Crystal & Space group & Functional & Theoretical band gap [eV] \\
\hline
gadolinium indium oxide (Gd$_3$InO$_6$) & R-3, rhombohedral & HSE06 hybrid DFT & 5.0 \\